Computed values

monoclinic BaBeUN$_3$ (P2$_1$/m); r²SCAN; total magnetic moment per atom 0.00 Bohr magnetons per atom
Ni14GaAs (P4/mmm); r²SCAN; average Bader volume of Ni 10.6 Å³; average Bader volume of Ga 11.0 Å³; average Bader volume of As 13.9 Å³
cubic Rb$_2$PbCdBr$_6$ (Fm$\bar{3}$m); HSE; calculated minimum vertical gap between the valence and conduction bands 3.51 eV; calculated fundamental gap including spin–orbit effects 2.39 eV; calculated E$_g$^dir (with SOC) 3.27 eV
cubic AuIn$_5$S$_8$ (F$\bar{4}$3m); r²SCAN; formation energy from the elements -0.68 eV atom⁻¹
Y6GeTe5 (C2/m); r2SCAN+rVV10 (remark: metallic, and in good metals electrons carry most of the heat); bulk-to-shear modulus ratio 1.83; longitudinal elastic wave velocity (v$_l$) 4.32 km s⁻¹; v$_t$ 2.43 km s⁻¹; v$_m$ 2.71 km s⁻¹; θ$_{Debye}$ 264 K; κ$_{min}$ 0.55 W/m·K
monoclinic Ba$_2$SiSe$_2$S$_2$ (P2$_1$/m); r2SCAN+rVV10; effective mass of electrons 0.64 m_0
Hf2PTe (P63/mmc); r²SCAN; DOS at E$_F$ with SOC 0.34 per eV per atom
orthorhombic Li$_5$NAt$_2$ (Immm); r²SCAN; bulk modulus B 23 GPa
orthorhombic Ta$_3$FeN (Cmcm); r²SCAN; formation energy from the elements -0.60 eV atom⁻¹
monoclinic Ni$_2$V$_4$O$_9$ (Cc); r2SCAN+U shifted to the HSE06 gap; calculated absorption onset relative to the band gap 0.01 eV; absorption threshold for vertical transitions at α = 10 μm⁻¹ 1.68 eV; direct absorption coefficient at 589 nm 36 per μm; ideal solar cell efficiency for a 0.5 μm thick absorber with direct absorption only 29.7 %
monoclinic ZrO$_2$ (P2$_1$/c); r²SCAN; per-atom electron population of the occupied Zr(4d) states 1.7; centre of gravity of the occupied Zr 4d states with respect to the top of the valence band -3.26 eV; per-atom electron population of the occupied O(2p) states 4.9; centre of gravity of the occupied O 2p states with respect to the top of the valence band -2.26 eV
RuSb4 (C2/c); r2SCAN+rVV10; ω$_p$ 0.42 eV; rms electron group velocity at E$_F$ 2.42 ×10⁵ m/s; product of electrical resistivity ρ and carrier mean free path λ 754 ×10⁻¹⁶ Ω m²; minimum plasma energy ħω_p 0.25 eV; maximum plasma frequency 0.56 eV; electrical resistivity times electron mean free path (ρ·λ) for transport along the best axis 444 ×10⁻¹⁶ Ω m²
MoO(PO4) (Pnma); r2SCAN+U; average Bader volume of Mo 9.8 Å³; average Bader volume of P 2.7 Å³; average Bader volume of O 15.4 Å³
monoclinic Mg$_2$Pd$_3$Au$_2$ (C2/m); r²SCAN (remark: metallic, and in good metals electrons carry most of the heat); bulk-to-shear modulus ratio 3.01; longitudinal elastic wave velocity (v$_l$) 4.07 km s⁻¹; v$_t$ 1.95 km s⁻¹; v$_m$ 2.19 km s⁻¹; θ$_{Debye}$ 259 K; κ$_{min}$ 0.70 W/m·K
Sc2Ni2Ge (C2/c); r²SCAN; CIELAB lightness L* 76; CIE a* 2; b* (CIELAB color) 1; C* value in CIELAB color space 3
trigonal ZnPtSbO$_6$ (P$\bar{3}$1c); r²SCAN; elastic modulus c$_{11}$ 302 GPa; elastic modulus c$_{12}$ 152 GPa; elastic modulus c$_{13}$ 95.8 GPa; elastic modulus c$_{33}$ 161 GPa; elastic modulus c$_{44}$ 45.0 GPa; elastic modulus c$_{15}$ -22.9 GPa